DFT results

bare Ru(0001) surface, gain peak (mostly the C-H stretch of CH3 bonded to C; the lower in wavenumber of 2 such) in the infrared difference spectrum (after less before, reacting groups only, field normal to the surface, 20 cm-1 line width) of the step SiH3(NiPr2) → SiH3* + NiPr2*, cell area 1.0 nm² by r2SCAN+rVV10 (remark: not checked against measurements; the product may have lower forms) -> infrared intensity gained (per cell, as that of one line of the same height) 10 km/mol
α-cristobalite SiO2(101) surface with 4.9 single silanol groups per nm², gain peak (mostly the antisymmetric C-H stretch of CH3 bonded to C) in the infrared difference spectrum (after less before, reacting groups only, field normal to the surface, 20 cm-1 line width) of the step O-HfCl3* + iPrOH → O-HfCl2(OiPr)* + HCl (earlier: HfCl4 binds at O-H and loses Cl as HCl), cell area 1.6 nm² by r2SCAN+rVV10 (remark: not checked against measurements; the product may have lower forms) -> infrared intensity gained (per cell, as that of one line of the same height) 24 km/mol
hydroxylated (001) face of monoclinic-phase HfO2 with bridge-bonded OH at an areal density of 7.6 nm⁻², gain peak (mostly the O-H stretch of hydrogen-bonded OH bonded to two Hf; the lower in wavenumber of 2 such) in the infrared difference spectrum (after less before, reacting groups only, field normal to the surface, 20 cm-1 line width) of the step O-H* + O-HfCl3* → (O)2HfCl2* + HCl (earlier: HfCl4 binds at O-H and loses Cl as HCl; one surface proton had also moved), cell area 1.1 nm² by r2SCAN+rVV10 (remark: not checked against measurements; the product may have lower forms) -> infrared intensity gained (per cell, as that of one line of the same height) 1.2 km/mol
bare germanium (001) surface with a 2×1 reconstruction, gain peak (mostly the Ge-H stretch of GeH bonded to three Ge) in the infrared difference spectrum (after less before, reacting groups only, field normal to the surface, 20 cm-1 line width) of the step PH3(g) → PH2* + H* (at the two atoms of one dimer (bare Ge and bare Ge)), cell area 2.6 nm² by r2SCAN+rVV10 (remark: not checked against measurements; the product may have lower forms) -> infrared intensity gained (per cell, as that of one line of the same height) 21 km/mol
amorphous InGaZnO4 with 6.9 OH per nm², gain peak (mostly the O-H stretch of hydrogen-bonded OH bonded to Ga and In) in the infrared difference spectrum (after less before, reacting groups only, field normal to the surface, 20 cm-1 line width) of the step O-H* + WF6 → O-WF5* + HF, 1.2 nm² cell by r2SCAN+rVV10 (remark: not checked against measurements; one small patch, and a learned potential made the glass; the product may have lower forms) -> infrared intensity gained (per cell, as that of one line of the same height) 14 km/mol
bare Rh(111) surface, gain peak (mostly the C-C stretch of CH bonded to two C and Ru) in the infrared difference spectrum (after less before, reacting groups only, field normal to the surface, 20 cm-1 line width) of the step RuCp2 → Ru(C5H5)* + C5H5*, cell area 1.0 nm² by r2SCAN+rVV10 (remark: not checked against measurements; the product may have lower forms) -> infrared intensity gained (per cell, as that of one line of the same height) 5.2 km/mol
Si(001)-(2×1) surface covered with adsorbed hydrogen, gain peak (mostly the Si-H stretch of SiH bonded to two Si) in the infrared difference spectrum (after less before, reacting groups only, field normal to the surface, 20 cm-1 line width) of the step H* + H* → H2(g) (with both atoms from the first of two neighbouring top atoms that aren't dimerised (SiH-H and SiH-H); each site atom also has an outer H), cell area 2.4 nm² by r2SCAN+rVV10 (remark: not checked against measurements; the product may have lower forms) -> infrared intensity gained (per cell, as that of one line of the same height) 7.7 km/mol
p(2×2)-O on Ir(111) at a quarter monolayer in fcc hollows, gain peak (mostly the C-H stretch of CH2 bonded to two C; the lower in wavenumber of 2 such) in the infrared difference spectrum (after less before, reacting groups only, field normal to the surface, 20 cm-1 line width) of the step Ru(EtCp)2 → C14H17Ru* + H* (Ru(EtCp)2 dissociates at a C-H bond of an ethyl's CH3), cell area 1.0 nm² by r2SCAN+rVV10 (remark: not checked against measurements; the product may have lower forms) -> infrared intensity gained (per cell, as that of one line of the same height) 15 km/mol
β-phase Si3N4 (0001) surface with areal densities of 6.0 OH/nm² and 6.0 NH/nm², gain peak (mostly the umbrella of CH3 bonded to Si) in the infrared difference spectrum (after less before, reacting groups only, field normal to the surface, 20 cm-1 line width) of the step O-H* + SiMe3(NMe2) → O-SiMe3* + HNMe2, cell area 1.5 nm² by r2SCAN+rVV10 (remark: not checked against measurements; the product may have lower forms) -> infrared intensity gained (per cell, as that of one line of the same height) 14 km/mol
bare Mo(110) surface, gain peak (mostly the antisymmetric deformation of CH3 bonded to In and Mo) in the infrared difference spectrum (after less before, reacting groups only, field normal to the surface, 20 cm-1 line width) of the step InMe3 → InMe2* + Me*, cell area 1.1 nm² by r2SCAN+rVV10 (remark: not checked against measurements; the product may have lower forms) -> infrared intensity gained (per cell, as that of one line of the same height) 4.1 km/mol
bare Cu(111) surface, gain peak (mostly the C-O stretch of CO bonded to three Cu) in the infrared difference spectrum (after less before, reacting groups only, field normal to the surface, 20 cm-1 line width) of the step Mo(CO)6 → Mo(CO)5* + CO*, cell area 0.9 nm² by r2SCAN+rVV10 (remark: not checked against measurements; the product may have lower forms) -> infrared intensity gained (per cell, as that of one line of the same height) 30 km/mol
hydroxyl-covered (0001) face of alpha-Al2O3 with 15.3 bridged OH groups/nm², gain peak (mostly the C-H stretch of CH bonded to two C and Ru) in the infrared difference spectrum (after less before, reacting groups only, field normal to the surface, 20 cm-1 line width) of the step O-H* + RuCp2 → O-Ru(C5H5)* + CpH, cell area 1.4 nm² by r2SCAN+rVV10 (remark: not checked against measurements; the product may have lower forms) -> infrared intensity gained (per cell, as that of one line of the same height) 4.2 km/mol
hydroxylated (001) face of monoclinic-phase ZrO2 with bridge-bonded OH at an areal density of 7.5 nm⁻², gain peak (mostly the O-H stretch of hydrogen-bonded OH bonded to two Zr; the lower in wavenumber of 2 such) in the infrared difference spectrum (after less before, reacting groups only, field normal to the surface, 20 cm-1 line width) of the step O-H* + SiMe3(NMe2) → O-SiMe3* + HNMe2, cell area 1.1 nm² by r2SCAN+rVV10 (remark: not checked against measurements; the product may have lower forms) -> infrared intensity gained (per cell, as that of one line of the same height) 4.3 km/mol